Relaxed structures from a DFT study of C on O's site next to Sn on Hf's site in HfO2 (P21/c)

They can include metastable forms and reference structures, such as a clean host or a free molecule. Learned potentials proposed many of the starting structures, and made any amorphous part.

A periodic cell (CHf47O95Sn, charge +4), relaxed in HSE06:
144
Lattice="-4.2463 10.3485 -5.2284 4.2463 10.3485 5.2284 11.134 -5.1742 -5.2284" pbc="T T T"
Hf 7.702 7.555 -9.001
O 6.109 6.588 -8.165
O 6.646 3.867 -7.774
O 6.699 9.142 -7.752
O 3.459 6.858 -7.072
Hf 5.114 8.024 -6.89
O 8.444 2.001 -6.838
O 8.339 6.905 -6.767
Hf -0.009 7.972 -6.747
Hf 7.313 0.208 -6.284
Sn 7.961 4.06 -6.293
Hf 2.238 5.383 -6.343
Hf 2.211 10.538 -6.311
Hf 7.348 10.573 -6.304
O 9.087 -0.776 -6.092
O 3.958 4.27 -5.983
O 9.031 9.407 -5.961
O 3.924 9.476 -6.045
O -1.227 9.415 -5.94
C 7.696 6.658 -5.712
O 6.415 6.658 -5.599
O 10.916 -3.859 -5.415
O 10.961 1.283 -5.368
O 5.774 11.702 -5.363
O 10.912 11.674 -5.352
O 5.738 1.31 -5.33
O 0.702 6.487 -5.346
O 10.872 6.484 -5.345
O 0.627 11.657 -5.312
O 6.276 3.765 -5.105
O 1.13 9.015 -5.123
O 6.21 9.052 -5.079
O 8.292 6.418 -4.594
O 3.074 6.087 -4.484
O 8.118 11.269 -4.459
O 8.083 0.899 -4.419
O -2.192 11.228 -4.363
O 2.947 11.235 -4.445
Hf 9.8 -0.173 -4.165
Hf 4.647 10.173 -4.161
Hf 4.638 4.846 -4.098
Hf -0.457 10.151 -4.134
Hf 9.807 10.151 -4.132
Hf 9.789 15.359 -4.137
Hf 9.94 4.985 -4.041
Hf 1.859 7.547 -3.765
Hf 12.004 12.729 -3.777
Hf 12.056 2.331 -3.704
Hf 12.054 7.569 -3.685
Hf 1.787 12.721 -3.698
Hf 6.89 12.734 -3.725
Hf 6.872 2.315 -3.632
O 8.569 3.598 -3.491
Hf 6.846 7.762 -3.503
O 8.582 -1.641 -3.442
O 3.518 8.647 -3.403
O 3.488 13.818 -3.408
O 8.594 13.839 -3.395
O 3.454 3.483 -3.35
O 8.574 8.761 -3.296
O -1.667 13.77 -3.298
O -1.689 8.718 -3.248
O 10.442 1.3 -2.759
O 0.234 6.421 -2.767
O 5.363 6.424 -2.839
O 5.319 1.236 -2.693
O 10.454 6.439 -2.71
O 0.177 11.612 -2.694
O 5.326 11.609 -2.736
O 10.535 11.599 -2.729
O 5.344 16.777 -2.721
O 5.801 -1.27 -2.505
O 0.687 3.918 -2.517
O 5.783 3.886 -2.477
O 10.953 3.933 -2.533
O 0.732 9.081 -2.532
O 10.934 9.087 -2.49
O 0.695 14.272 -2.47
O 5.82 14.266 -2.514
O 5.774 9.108 -2.435
O 7.684 6.843 -1.852
O 2.524 1.667 -1.817
O 7.664 1.717 -1.814
O 12.782 1.676 -1.85
O 2.516 6.839 -1.848
O 12.759 6.921 -1.805
O 7.642 12.012 -1.849
O 2.521 12.055 -1.813
O 2.532 17.223 -1.814
Hf -0.653 7.816 -1.636
Hf 9.284 13.111 -1.553
Hf -0.897 2.805 -1.548
Hf 4.232 2.754 -1.481
Hf 9.369 2.812 -1.533
Hf 4.184 7.964 -1.489
Hf 9.377 8.002 -1.483
Hf 4.252 13.15 -1.542
Hf -0.795 13.207 -1.488
Hf 1.335 0.195 -1.086
Hf 1.395 5.314 -1.082
Hf 6.464 5.372 -1.089
Hf 11.604 5.401 -1.059
Hf 1.35 10.584 -1.1
Hf 1.365 15.759 -1.085
Hf 6.444 10.577 -1.042
O 8.171 4.288 -0.803
O 13.299 4.301 -0.799
O 3 9.429 -0.774
O 3.062 14.647 -0.795
O 3.034 4.212 -0.724
O 8.126 9.418 -0.728
O 4.877 6.473 -0.148
O 10.009 6.526 -0.099
O 4.869 11.67 -0.11
O 0.076 8.996 0.036
O 0.218 3.817 0.093
O 5.366 3.83 0.137
O 10.487 3.856 0.086
O 5.329 9.008 0.133
O 10.505 9.045 0.107
O 0.255 14.198 0.119
O 5.398 14.179 0.096
O 0.231 19.357 0.117
O 2.099 6.021 0.797
O 7.208 6.068 0.776
O 12.314 6.065 0.783
O 2.025 11.189 0.809
O 7.214 11.262 0.792
O 2.115 16.432 0.848
Hf 3.823 15.276 1.047
Hf 3.792 4.924 1.125
Hf 8.914 4.967 1.081
Hf 3.779 10.128 1.104
Hf 8.895 10.123 1.105
Hf 6.016 7.542 1.527
Hf 11.127 7.55 1.525
Hf 5.991 12.7 1.536
O 2.584 8.635 1.817
O 2.632 13.796 1.785
O 7.701 8.666 1.869
O 4.46 6.422 2.495
O 4.437 11.609 2.483
O 4.902 9.092 2.737
Hf 3.344 7.983 3.697

A periodic cell (CHf47O95Sn, charge +2), relaxed in HSE06:
144
Lattice="-4.2463 10.3485 -5.2284 4.2463 10.3485 5.2284 11.134 -5.1742 -5.2284" pbc="T T T"
Hf 7.71 7.543 -8.933
O 6.092 6.565 -8.135
O 6.668 3.811 -7.781
O 6.669 9.166 -7.745
O 8.551 1.682 -7.08
O 3.448 6.871 -7.057
Hf 5.059 2.764 -6.773
O 8.267 7.113 -6.751
Hf -0.015 7.975 -6.75
Hf 5.144 8.006 -6.83
Hf 7.34 0.202 -6.317
Sn 7.929 4.29 -6.292
Hf 2.242 5.395 -6.331
Hf 2.217 10.547 -6.304
Hf 7.332 10.603 -6.308
O 9.059 -0.879 -6.021
O 3.955 4.28 -5.992
O -1.223 9.431 -5.962
O 3.916 9.462 -6.016
O 9.073 9.544 -6.008
C 7.599 6.298 -5.85
O 6.273 6.678 -5.495
O 10.915 -3.859 -5.397
O 10.942 1.29 -5.36
O 5.759 11.728 -5.351
O 10.918 11.679 -5.361
O 5.758 1.298 -5.345
O 0.69 6.493 -5.344
O 10.866 6.48 -5.347
O 0.625 11.667 -5.32
O 6.265 3.761 -5.099
O 1.12 9.017 -5.11
O 6.23 9.119 -5.086
O 8.261 6.32 -4.591
O 8.116 0.937 -4.467
O 3.057 6.094 -4.473
O -2.196 11.224 -4.358
O 2.948 11.252 -4.444
O 8.1 11.289 -4.448
Hf 9.8 -0.196 -4.15
Hf 4.673 4.889 -4.123
Hf -0.461 10.142 -4.128
Hf 4.653 10.168 -4.148
Hf 9.794 10.167 -4.139
Hf 9.799 15.346 -4.129
Hf 9.906 5.008 -4.034
Hf 12.02 12.686 -3.766
Hf 6.895 2.324 -3.659
Hf 12.041 2.356 -3.704
Hf 1.824 7.546 -3.734
Hf 12.053 7.573 -3.69
Hf 1.764 12.726 -3.689
Hf 6.885 12.747 -3.713
Hf 6.894 7.697 -3.633
O 8.569 -1.63 -3.403
O 3.476 3.495 -3.372
O 8.569 3.596 -3.435
O 3.491 8.663 -3.396
O 3.471 13.833 -3.399
O 8.586 13.854 -3.383
O -1.694 8.705 -3.304
O 8.594 8.746 -3.337
O -1.671 13.779 -3.323
O 10.442 1.313 -2.752
O 0.22 6.427 -2.752
O 5.358 6.444 -2.824
O 5.33 1.25 -2.709
O 10.465 6.452 -2.707
O 0.166 11.604 -2.696
O 5.323 11.615 -2.732
O 10.473 11.594 -2.741
O 5.343 16.785 -2.721
O 5.792 -1.26 -2.493
O 0.687 3.918 -2.503
O 5.793 3.907 -2.483
O 10.946 3.944 -2.506
O 0.691 9.071 -2.507
O 5.793 9.099 -2.474
O 10.941 9.081 -2.489
O 0.661 14.259 -2.475
O 5.805 14.274 -2.501
O 7.692 6.84 -1.883
O 2.53 1.682 -1.817
O 7.671 1.7 -1.827
O 12.767 1.725 -1.841
O 2.53 6.84 -1.844
O 12.782 6.892 -1.825
O 2.518 12.041 -1.823
O 7.636 12.029 -1.837
O 2.536 17.208 -1.841
Hf -0.782 7.838 -1.592
Hf -0.886 2.799 -1.529
Hf 4.238 2.779 -1.496
Hf 9.361 2.828 -1.528
Hf 4.211 7.971 -1.517
Hf 9.368 8 -1.495
Hf 4.242 13.15 -1.537
Hf -0.901 13.194 -1.467
Hf 1.333 0.203 -1.08
Hf 1.375 5.342 -1.08
Hf 6.467 5.394 -1.103
Hf 11.606 5.409 -1.056
Hf 1.331 10.574 -1.102
Hf 6.445 10.568 -1.067
Hf 1.351 15.742 -1.105
O 8.158 4.287 -0.784
O 13.298 4.301 -0.785
O 3.005 9.433 -0.781
O 3.05 14.626 -0.792
O 3.035 4.237 -0.74
O 8.131 9.428 -0.748
O 4.885 6.487 -0.148
O 10.008 6.522 -0.105
O 4.875 11.674 -0.115
O 0.232 3.818 0.12
O 5.362 3.84 0.134
O 10.484 3.872 0.105
O 0.078 9.008 0.072
O 5.338 9.017 0.119
O 10.488 9.029 0.121
O 0.232 14.187 0.12
O 5.389 14.186 0.108
O 0.235 19.363 0.11
O 2.092 6.041 0.802
O 7.217 6.089 0.761
O 12.324 6.076 0.784
O 2.041 11.212 0.791
O 7.216 11.258 0.785
O 2.127 16.423 0.763
Hf 3.783 4.926 1.121
Hf 8.91 4.974 1.087
Hf 3.781 10.136 1.09
Hf 8.906 10.128 1.098
Hf 3.816 15.288 1.058
Hf 6.014 7.547 1.519
Hf 11.142 7.558 1.535
Hf 6.01 12.71 1.533
O 2.584 8.656 1.818
O 2.619 13.821 1.81
O 7.705 8.669 1.857
O 4.454 6.428 2.485
O 4.45 11.609 2.481
O 4.909 9.097 2.73
Hf 3.347 7.993 3.699

A periodic cell (CHf47O95Sn, charge -2), relaxed in HSE06:
144
Lattice="-4.2463 10.3485 -5.2284 4.2463 10.3485 5.2284 11.134 -5.1742 -5.2284" pbc="T T T"
Hf 7.759 7.532 -8.945
O 6.063 6.674 -8.149
C 6.703 4.021 -7.728
O 6.685 9.151 -7.737
O 8.584 1.66 -7.062
O 8.477 6.898 -7.051
O 3.385 6.898 -7.041
Hf 5.148 2.868 -6.768
Hf -0.016 7.979 -6.76
Hf 5.141 7.957 -6.78
Hf 7.343 0.234 -6.327
Sn 7.423 5.285 -6.298
Hf 2.217 5.396 -6.314
Hf 2.221 10.554 -6.303
Hf 7.341 10.571 -6.319
O 9.046 -0.901 -6.009
O 3.887 4.287 -5.992
O 9.192 4.273 -5.972
O -1.182 9.476 -6.033
O 3.924 9.469 -6.01
O 9.054 9.474 -6.025
O 10.933 -3.847 -5.403
O 5.789 6.485 -5.373
O 5.783 1.311 -5.339
O 10.918 1.326 -5.344
O 0.638 6.511 -5.347
O 10.904 6.505 -5.331
O 0.649 11.682 -5.335
O 5.767 11.672 -5.348
O 10.869 11.684 -5.338
O 1.123 9.017 -5.109
O 6.252 9.008 -5.122
O 6.182 3.793 -4.99
O 8.108 0.917 -4.453
O -2.152 11.233 -4.452
O 8.105 6.02 -4.445
O 2.956 6.069 -4.436
O 2.953 11.223 -4.415
O 8.081 11.215 -4.433
Hf 9.793 -0.21 -4.135
Hf 9.845 4.938 -4.109
Hf 4.673 4.957 -4.137
Hf -0.459 10.13 -4.14
Hf 4.677 10.127 -4.149
Hf 9.81 10.145 -4.136
Hf 9.831 15.329 -4.115
Hf 6.895 2.359 -3.685
Hf 12.044 2.366 -3.697
Hf 1.778 7.548 -3.702
Hf 6.913 7.528 -3.735
Hf 12.029 7.548 -3.698
Hf 1.767 12.719 -3.686
Hf 6.912 12.718 -3.695
Hf 11.97 12.828 -3.648
O 8.544 -1.616 -3.382
O 3.472 3.488 -3.381
O 8.61 3.477 -3.384
O -1.586 8.612 -3.424
O 3.493 8.639 -3.406
O 8.625 8.624 -3.424
O -1.645 13.819 -3.393
O 3.477 13.817 -3.409
O 8.553 13.837 -3.437
O 5.325 1.259 -2.723
O 10.449 1.285 -2.734
O 0.236 6.415 -2.734
O 5.336 6.44 -2.742
O 10.466 6.432 -2.72
O 0.194 11.596 -2.719
O 5.298 11.604 -2.733
O 10.449 11.573 -2.72
O 5.319 16.787 -2.732
O 5.784 -1.243 -2.494
O 0.68 3.912 -2.491
O 10.94 3.916 -2.486
O 0.706 9.088 -2.49
O 5.817 9.092 -2.516
O 10.938 9.078 -2.494
O 0.666 14.26 -2.478
O 5.788 14.274 -2.498
O 5.788 3.921 -2.445
O 7.634 12.035 -1.852
O 2.529 1.703 -1.836
O 7.648 1.701 -1.798
O 12.777 1.705 -1.818
O 2.536 6.875 -1.813
O 7.65 6.869 -1.837
O 12.783 6.876 -1.823
O 2.511 12.061 -1.807
O 2.517 17.237 -1.825
Hf -0.889 2.805 -1.528
Hf 4.232 2.802 -1.513
Hf 9.36 2.804 -1.52
Hf -0.873 7.951 -1.538
Hf 4.247 7.98 -1.535
Hf 9.36 7.975 -1.53
Hf -0.926 13.141 -1.52
Hf 4.233 13.153 -1.529
Hf 1.337 0.208 -1.109
Hf 1.344 5.381 -1.084
Hf 6.46 5.392 -1.084
Hf 11.599 5.392 -1.064
Hf 1.331 10.559 -1.08
Hf 6.469 10.577 -1.11
Hf 1.327 15.756 -1.057
O 3.044 4.281 -0.772
O 8.159 4.289 -0.785
O 13.283 4.281 -0.805
O 3.061 9.477 -0.808
O 8.169 9.46 -0.802
O 3.042 14.643 -0.805
O 4.889 6.503 -0.118
O 9.983 6.506 -0.121
O 4.895 11.68 -0.126
O 0.251 19.364 0.017
O 0.232 3.848 0.113
O 5.359 3.845 0.144
O 10.468 3.843 0.111
O 0.307 9.015 0.147
O 5.37 9.011 0.097
O 10.484 9.016 0.112
O 0.231 14.19 0.124
O 5.352 14.195 0.115
O 2.09 6.05 0.8
O 7.204 6.056 0.796
O 12.289 6.073 0.796
O 2.089 11.23 0.797
O 7.212 11.241 0.78
O 2.079 16.394 0.787
Hf 3.795 4.948 1.113
Hf 8.92 4.961 1.088
Hf 3.804 10.133 1.073
Hf 8.925 10.144 1.074
Hf 3.768 15.324 1.078
Hf 6.019 7.549 1.522
Hf 11.145 7.559 1.531
Hf 6.023 12.729 1.52
O 2.624 8.639 1.811
O 7.731 8.645 1.808
O 2.61 13.812 1.817
O 4.453 6.432 2.501
O 4.459 11.606 2.471
O 4.939 9.097 2.689
Hf 3.359 7.99 3.703

A periodic cell (CHf47O95Sn, charge +4), relaxed in DD-r2SCAN (22% exact exchange):
144
Lattice="-4.2408 10.328 -5.2028 4.2408 10.328 5.2028 11.0645 -5.164 -5.2028" pbc="T T T"
Hf 7.637 7.548 -8.956
O 6.052 6.577 -8.113
O 6.6 3.874 -7.744
O 6.649 9.132 -7.719
O 3.405 6.875 -7.021
Hf 5.07 8.014 -6.852
O 8.373 2.019 -6.793
O 8.261 6.918 -6.723
Hf -0.027 7.96 -6.717
Hf 7.261 0.215 -6.258
Sn 7.909 4.065 -6.272
Hf 2.207 5.378 -6.314
Hf 2.179 10.524 -6.283
Hf 7.29 10.557 -6.276
O 9.039 -0.746 -6.085
O 3.943 4.296 -5.979
O 3.901 9.487 -6.033
O -1.223 9.43 -5.937
O 8.979 9.412 -5.95
C 7.623 6.646 -5.676
O 6.344 6.636 -5.562
O 10.839 -3.842 -5.384
O 5.69 1.32 -5.303
O 10.884 1.294 -5.339
O 0.674 6.484 -5.317
O 10.793 6.483 -5.319
O 0.603 11.646 -5.286
O 5.722 11.687 -5.333
O 10.834 11.659 -5.325
O 6.245 3.764 -5.091
O 1.114 9.002 -5.104
O 6.171 9.034 -5.063
O 8.22 6.393 -4.565
O 8.02 0.889 -4.386
O 3.03 6.064 -4.446
O 2.904 11.198 -4.405
O 8.049 11.233 -4.42
O -2.208 11.195 -4.328
Hf 9.742 -0.163 -4.145
Hf 4.614 4.853 -4.089
Hf -0.466 10.141 -4.118
Hf 9.748 10.142 -4.114
Hf 4.613 10.164 -4.141
Hf 9.732 15.338 -4.118
Hf 9.88 4.986 -4.025
Hf 11.932 12.712 -3.766
Hf 11.983 2.339 -3.689
Hf 1.835 7.543 -3.749
Hf 11.981 7.566 -3.67
Hf 1.765 12.707 -3.684
Hf 6.843 12.72 -3.709
Hf 6.826 2.321 -3.617
O 8.525 3.586 -3.487
Hf 6.8 7.756 -3.486
O 8.543 -1.648 -3.443
O 3.448 3.466 -3.362
O 3.504 8.618 -3.405
O 3.475 13.779 -3.411
O 8.559 13.796 -3.402
O -1.676 8.681 -3.262
O 8.537 8.729 -3.301
O -1.661 13.735 -3.3
O 0.22 6.412 -2.751
O 5.321 6.422 -2.819
O 5.279 1.241 -2.68
O 10.375 1.303 -2.743
O 10.387 6.433 -2.695
O 0.161 11.593 -2.681
O 5.285 11.594 -2.72
O 10.468 11.586 -2.713
O 5.303 16.752 -2.705
O 5.771 -1.255 -2.499
O 0.682 3.92 -2.511
O 5.756 3.892 -2.475
O 10.898 3.934 -2.526
O 0.723 9.073 -2.524
O 10.88 9.083 -2.487
O 5.79 14.249 -2.508
O 0.687 14.251 -2.468
O 5.741 9.106 -2.43
O 2.491 1.697 -1.793
O 7.608 1.739 -1.791
O 12.698 1.701 -1.825
O 2.48 6.858 -1.82
O 7.628 6.855 -1.826
O 12.674 6.939 -1.779
O 7.583 12.022 -1.822
O 2.485 12.062 -1.786
O 2.496 17.22 -1.787
Hf -0.657 7.809 -1.627
Hf -0.897 2.804 -1.542
Hf 4.208 2.758 -1.48
Hf 9.319 2.813 -1.526
Hf 4.16 7.954 -1.484
Hf 9.33 7.992 -1.478
Hf 4.227 13.129 -1.536
Hf 9.239 13.092 -1.549
Hf -0.798 13.184 -1.486
Hf 1.322 0.201 -1.085
Hf 1.38 5.311 -1.08
Hf 6.426 5.365 -1.083
Hf 11.543 5.396 -1.056
Hf 1.337 10.568 -1.097
Hf 1.352 15.731 -1.085
Hf 6.406 10.563 -1.038
O 8.141 4.307 -0.816
O 13.246 4.322 -0.817
O 2.999 9.444 -0.792
O 3.058 14.647 -0.812
O 3.033 4.237 -0.745
O 8.098 9.429 -0.747
O 4.844 6.471 -0.142
O 9.954 6.523 -0.096
O 4.836 11.659 -0.106
O 0.088 8.988 0.032
O 0.222 3.816 0.086
O 5.346 3.829 0.128
O 10.442 3.854 0.08
O 5.31 8.997 0.125
O 10.461 9.035 0.099
O 0.26 14.175 0.11
O 5.379 14.159 0.089
O 0.236 19.324 0.106
O 2.072 5.996 0.809
O 7.159 6.044 0.791
O 12.243 6.039 0.796
O 1.997 11.152 0.824
O 7.165 11.226 0.805
O 2.09 16.384 0.858
Hf 3.808 15.257 1.041
Hf 3.777 4.927 1.115
Hf 8.875 4.969 1.075
Hf 3.763 10.121 1.097
Hf 8.857 10.115 1.096
Hf 5.987 7.54 1.517
Hf 11.077 7.547 1.515
Hf 5.966 12.689 1.525
O 2.593 8.603 1.785
O 7.685 8.634 1.837
O 2.639 13.752 1.754
O 4.437 6.414 2.485
O 4.416 11.593 2.475
O 4.892 9.085 2.715
Hf 3.339 7.972 3.675

A periodic cell (CHf47O95Sn, charge +2), relaxed in DD-r2SCAN (22% exact exchange):
144
Lattice="-4.2408 10.328 -5.2028 4.2408 10.328 5.2028 11.0645 -5.164 -5.2028" pbc="T T T"
Hf 7.644 7.531 -8.891
O 6.039 6.545 -8.082
O 6.624 3.81 -7.754
O 6.62 9.149 -7.715
O 8.472 1.708 -7.028
O 3.397 6.881 -7.007
Hf 5.102 7.987 -6.792
Hf 5.021 2.757 -6.745
O 8.182 7.125 -6.689
Hf -0.031 7.957 -6.72
Hf 7.285 0.201 -6.289
Sn 7.882 4.291 -6.279
Hf 2.214 5.382 -6.303
Hf 2.186 10.525 -6.275
Hf 7.279 10.579 -6.283
O 9.014 -0.853 -6.016
O 3.942 4.297 -5.99
O -1.216 9.441 -5.96
O 3.894 9.464 -6.006
O 9.03 9.548 -6.003
C 7.524 6.279 -5.814
O 10.841 -3.848 -5.365
O 6.188 6.639 -5.445
O 5.708 1.299 -5.317
O 10.867 1.294 -5.333
O 0.666 6.483 -5.316
O 10.786 6.471 -5.319
O 0.603 11.651 -5.294
O 5.71 11.703 -5.323
O 10.843 11.658 -5.333
O 6.239 3.748 -5.09
O 1.106 8.997 -5.092
O 6.194 9.088 -5.073
O 8.184 6.281 -4.552
O 8.052 0.918 -4.432
O 3.02 6.065 -4.438
O 2.906 11.207 -4.403
O 8.032 11.242 -4.41
O -2.212 11.183 -4.319
Hf 9.743 -0.192 -4.132
Hf 4.658 4.894 -4.119
Hf -0.467 10.127 -4.113
Hf 9.737 10.15 -4.123
Hf 4.622 10.151 -4.131
Hf 9.744 15.318 -4.111
Hf 9.846 5.001 -4.017
Hf 11.951 12.663 -3.755
Hf 11.97 2.358 -3.69
Hf 1.804 7.534 -3.719
Hf 11.982 7.562 -3.675
Hf 1.744 12.705 -3.674
Hf 6.841 12.724 -3.698
Hf 6.849 2.323 -3.643
Hf 6.847 7.683 -3.614
O 8.532 -1.645 -3.405
O 3.473 3.474 -3.385
O 8.529 3.571 -3.432
O 3.481 8.626 -3.399
O 3.459 13.786 -3.403
O 8.552 13.804 -3.391
O -1.674 8.658 -3.324
O 8.56 8.704 -3.345
O -1.666 13.735 -3.322
O 5.316 6.433 -2.798
O 5.29 1.247 -2.694
O 10.377 1.309 -2.737
O 0.207 6.411 -2.738
O 10.4 6.439 -2.691
O 0.15 11.581 -2.681
O 5.284 11.591 -2.716
O 10.408 11.572 -2.726
O 5.304 16.752 -2.705
O 5.764 -1.253 -2.488
O 0.685 3.913 -2.499
O 5.77 3.907 -2.484
O 10.893 3.939 -2.501
O 0.686 9.058 -2.501
O 5.764 9.088 -2.469
O 10.889 9.068 -2.486
O 0.655 14.231 -2.472
O 5.778 14.249 -2.497
O 7.636 6.847 -1.854
O 2.501 1.705 -1.793
O 7.615 1.716 -1.802
O 12.683 1.746 -1.815
O 2.497 6.851 -1.818
O 12.7 6.901 -1.8
O 2.485 12.041 -1.796
O 7.579 12.03 -1.81
O 2.5 17.199 -1.811
Hf -0.78 7.825 -1.587
Hf -0.883 2.792 -1.525
Hf 4.217 2.776 -1.496
Hf 9.313 2.82 -1.522
Hf 4.189 7.954 -1.511
Hf 9.322 7.982 -1.491
Hf 4.219 13.122 -1.532
Hf -0.903 13.164 -1.464
Hf 1.322 0.203 -1.079
Hf 1.362 5.33 -1.078
Hf 6.429 5.381 -1.096
Hf 11.547 5.396 -1.053
Hf 6.409 10.546 -1.064
Hf 1.32 10.552 -1.098
Hf 1.339 15.706 -1.102
O 3.033 4.252 -0.757
O 8.131 4.299 -0.797
O 13.248 4.314 -0.803
O 3.005 9.439 -0.798
O 8.105 9.432 -0.767
O 3.05 14.62 -0.812
O 4.852 6.477 -0.139
O 9.954 6.512 -0.102
O 4.846 11.656 -0.111
O 0.238 3.81 0.111
O 5.344 3.833 0.124
O 10.441 3.861 0.097
O 0.089 8.993 0.066
O 5.32 8.998 0.111
O 10.447 9.011 0.112
O 0.238 14.156 0.11
O 5.373 14.159 0.099
O 0.243 19.323 0.099
O 2.067 6.009 0.816
O 12.254 6.044 0.797
O 7.169 6.056 0.778
O 2.016 11.167 0.805
O 7.169 11.215 0.798
O 2.101 16.362 0.778
Hf 3.769 4.922 1.112
Hf 8.873 4.968 1.081
Hf 3.769 10.122 1.083
Hf 8.869 10.111 1.089
Hf 3.804 15.261 1.05
Hf 5.987 7.537 1.511
Hf 11.093 7.547 1.525
Hf 5.991 12.693 1.522
O 2.595 8.617 1.786
O 7.69 8.629 1.825
O 2.629 13.77 1.778
O 4.432 6.414 2.477
O 4.433 11.587 2.472
O 4.901 9.084 2.708
Hf 3.345 7.975 3.677

A periodic cell (CHf47O95Sn, charge -2), relaxed in DD-r2SCAN (22% exact exchange):
144
Lattice="-4.2408 10.328 -5.2028 4.2408 10.328 5.2028 11.0645 -5.164 -5.2028" pbc="T T T"
Hf 7.693 7.518 -8.9
O 6.006 6.657 -8.102
C 6.653 4.016 -7.695
O 6.637 9.133 -7.704
O 8.512 1.673 -7.011
O 3.335 6.901 -6.989
O 8.401 6.895 -6.997
Hf 5.107 2.86 -6.738
Hf 5.096 7.939 -6.745
Hf -0.034 7.959 -6.726
Hf 7.287 0.23 -6.296
Sn 7.365 5.273 -6.263
Hf 2.186 5.38 -6.283
Hf 2.19 10.53 -6.273
Hf 7.286 10.545 -6.289
O 8.998 -0.882 -5.996
O 3.862 4.292 -5.976
O 9.141 4.286 -5.961
O -1.179 9.477 -6.022
O 3.9 9.47 -5.997
O 9.005 9.473 -6.013
O 10.86 -3.839 -5.372
O 5.734 1.313 -5.308
O 10.843 1.325 -5.313
O 0.613 6.499 -5.315
O 5.744 6.47 -5.346
O 10.83 6.494 -5.3
O 0.624 11.661 -5.304
O 5.717 11.651 -5.316
O 10.794 11.662 -5.308
O 1.11 8.996 -5.089
O 6.211 8.986 -5.103
O 6.151 3.79 -4.972
O 8.043 0.898 -4.415
O 2.916 6.037 -4.397
O 8.041 5.991 -4.407
O -2.165 11.194 -4.416
O 2.911 11.18 -4.375
O 8.014 11.171 -4.394
Hf 9.736 -0.207 -4.115
Hf 4.641 4.949 -4.117
Hf 9.786 4.931 -4.09
Hf -0.466 10.112 -4.119
Hf 4.643 10.11 -4.128
Hf 9.751 10.127 -4.115
Hf 9.774 15.301 -4.096
Hf 6.85 2.358 -3.667
Hf 11.972 2.363 -3.678
Hf 1.757 7.535 -3.684
Hf 6.869 7.516 -3.717
Hf 11.958 7.536 -3.68
Hf 1.746 12.697 -3.668
Hf 6.865 12.695 -3.678
Hf 11.903 12.804 -3.634
O 8.503 -1.629 -3.38
O 3.46 3.462 -3.381
O 8.571 3.452 -3.384
O -1.573 8.575 -3.426
O 3.48 8.602 -3.407
O 8.587 8.588 -3.424
O -1.633 13.771 -3.391
O 3.464 13.769 -3.41
O 8.515 13.789 -3.441
O 5.285 1.254 -2.705
O 10.384 1.279 -2.715
O 0.221 6.401 -2.715
O 5.296 6.425 -2.725
O 10.401 6.416 -2.701
O 10.385 11.548 -2.702
O 0.179 11.571 -2.701
O 5.257 11.578 -2.715
O 5.279 16.75 -2.713
O 5.755 -1.239 -2.487
O 0.676 3.906 -2.485
O 10.886 3.909 -2.479
O 0.701 9.072 -2.483
O 5.789 9.075 -2.51
O 10.884 9.062 -2.487
O 0.662 14.233 -2.47
O 5.759 14.246 -2.491
O 5.76 3.914 -2.439
O 2.498 1.719 -1.811
O 7.591 1.717 -1.771
O 12.696 1.72 -1.792
O 2.505 6.88 -1.787
O 7.593 6.875 -1.811
O 12.701 6.881 -1.797
O 7.578 12.031 -1.827
O 2.48 12.057 -1.78
O 2.485 17.222 -1.798
Hf -0.887 2.794 -1.521
Hf 4.209 2.793 -1.505
Hf 9.311 2.795 -1.512
Hf -0.872 7.933 -1.529
Hf 4.224 7.96 -1.528
Hf 9.312 7.956 -1.522
Hf -0.926 13.109 -1.511
Hf 4.209 13.123 -1.521
Hf 1.327 0.205 -1.105
Hf 1.332 5.367 -1.079
Hf 6.424 5.378 -1.079
Hf 11.538 5.378 -1.059
Hf 1.32 10.535 -1.076
Hf 6.433 10.553 -1.105
Hf 1.316 15.72 -1.053
O 3.041 4.291 -0.784
O 8.131 4.3 -0.799
O 13.231 4.292 -0.822
O 3.058 9.478 -0.823
O 8.141 9.46 -0.815
O 3.04 14.635 -0.82
O 4.858 6.491 -0.113
O 9.929 6.496 -0.114
O 4.865 11.659 -0.121
O 0.258 19.322 0.011
O 0.238 3.837 0.108
O 5.34 3.835 0.138
O 10.424 3.834 0.106
O 0.31 8.993 0.139
O 5.351 8.991 0.091
O 10.44 8.997 0.106
O 0.236 14.159 0.118
O 5.333 14.164 0.11
O 2.067 6.017 0.815
O 7.157 6.023 0.81
O 12.219 6.041 0.809
O 2.067 11.186 0.811
O 7.166 11.199 0.793
O 2.055 16.338 0.802
Hf 3.781 4.94 1.108
Hf 8.882 4.954 1.084
Hf 3.79 10.116 1.067
Hf 8.886 10.127 1.069
Hf 3.754 15.296 1.074
Hf 5.993 7.537 1.514
Hf 11.093 7.546 1.524
Hf 5.997 12.707 1.512
O 2.631 8.599 1.783
O 7.713 8.607 1.781
O 2.618 13.762 1.789
O 4.432 6.416 2.494
O 4.438 11.58 2.464
O 4.929 9.081 2.67
Hf 3.356 7.97 3.684
